compound  space group  case  theory  remark  result
CaAlSiH  P3m1, #156  free holes  r2SCAN + spin-orbit coupling  The undoped crystal's own electrons and holes change the coefficient by 10 μV/K or more up to 10¹⁸ per cm³ at 600 K and up to 10¹⁹ at 900 K, and the second set's often at heavier doping and lower temperature too. Those values, of which some even have their sign reversed, hang on the gap, and on giving electrons and holes the same relaxation time. r2SCAN usually makes a gap too narrow. HSE06 gives these bands a gap of 0.89 eV  S (300 K, doping 1e+18 cm⁻³) 383 uV/K; S (300 K, doping 1e+19 cm⁻³) 196 uV/K; S (300 K, doping 1e+20 cm⁻³) 68 uV/K; S (300 K, doping 1e+21 cm⁻³) 35 uV/K
GeAs4S8  F-43m  -  r2SCAN meta-GGA  -  hull distance 93 meV per atom; cohesive energy per atom 3.13 eV/atom; density ρ 3.53 g/cm³
LiBeP  P4/nmm, #129  at a temperature of 300 K  r2SCAN meta-GGA  -  intragrain lattice thermal conductivity along a for a grain size of 100 nm 8.9 W/m-K; lattice thermal conductivity along the b axis within a single 100 nm grain 8.9 W/m-K; lattice thermal conductivity κL of an individual 100 nm crystallite along the c axis 3.6 W/m-K
Dy2O3  P-3m1  holes  r2SCAN + spin-orbit coupling  -  maximum S²σ/τ at 300 K 13 ×10¹⁰ W/(m K² s); maximum S²σ/τ at 600 K 38 ×10¹⁰ W/(m K² s); maximum S²σ/τ at 900 K 60 ×10¹⁰ W/(m K² s)